First-principles data

Hf6CrBi2 (P-62m) by r²SCAN => Bi 6p orbital occupancy per atom 3.6, bismuth 6p band centre (filled states only, Fermi level at zero) -3.84 eV
TlRuO4Cl (C2/m) by r2SCAN+rVV10 shifted to the HSE06 gap => n(0) 2.64, high-frequency dielectric constant ε∞ 6.95, index of refraction n for 589 nm light 3.40, long-wavelength birefringence 1.275, birefringence at 589 nm 2.839, photon energy hν at the 1 per micron onset of direct absorption 1.55 eV
Ac2CdOsO8 (P-1) by r2SCAN shifted to the HSE06 gap => calculated absorption threshold measured from the band-gap energy 0.08 eV, photon energy hν at the 10 per micron onset of direct absorption 2.16 eV, absorption coefficient at 589 nm from direct transitions 6.3 per μm, ideal solar conversion efficiency of a 0.5 micron thick PV cell without phonon-assisted absorption 24.1 %
Co2Al3 (I4/mmm) by r²SCAN => worst-axis resistivity scaling figure of merit ρ0 × λ 75.3 ×10⁻¹⁶ Ω m²
Hf3Ti4TaN8 (R-3m) by r²SCAN => enthalpy of formation -1.79 eV/atom
NaBNH5 (Pbca) by r2SCAN+rVV10 shifted to the HSE06 gap => photon energy hν at the 1 per micron onset of direct absorption 6.09 eV, calculated absorption threshold measured from the band-gap energy 0.54 eV, photon energy hν at the 10 per micron onset of direct absorption 7.03 eV, absorption coefficient at 589 nm from direct transitions 0.00 per μm, ideal solar conversion efficiency of a 0.5 micron thick PV cell without phonon-assisted absorption 0.0 %
Hf5MoZn4 (P4/mmm) by r²SCAN => volume-normalised absorption cross-section of a small spherical particle in water over 400–700 nm 12 μm²/μm³, volume-normalised absorption cross-section of a small spherical particle in water over 700–1350 nm 5.1 μm²/μm³
CoPd8Zn2 (C2/m) by r²SCAN => magnetic moment 0.29 μ_B/atom